According to r2SCAN meta-GGA, an O atom (bonded to 2 Ga and 1 Zn; 2.84 Å from the defect) at an O vacancy holding one H (charge -1; as H on metal; the missing O was bonded to 1 In, 1 Ga and 2 Zn; nearest metals Ga at 1.7 Å, Zn at 1.9 Å, In at 2.4 Å, Zn at 2.5 Å and Ga at 3.5 Å) in amorphous InGaZnO4 generated with a cooling rate of 3 K/ps (remark: not checked against measurements; a learned potential made the glass; it may ionize in a larger cell; metals trap two of the electrons, and in HSE06 such forms are almost never as stable as charge +1; without the cell's charged background, about 0.2 eV higher per unit of positive charge; with the core hole its sign may differ) has an O 1s BE shift (initial state only) vs. mean O BE of the defect-free film of -0.01 eV and an initial-state ΔBE(O 1s) vs. the same atom without the defect of -0.18 eV.